formula, space group, case, functional, result
Ba6SnO8, "Fm-3m, cubic", -1.5% biaxial strain in the (001) plane, DFT (LDA), calculated lowest direct band-gap energy E_dir 1.651 eV
Ag2ZnSiO4, "I-4, tetragonal", -, BEEF-vdW, calculated bandgap energy 0.7 eV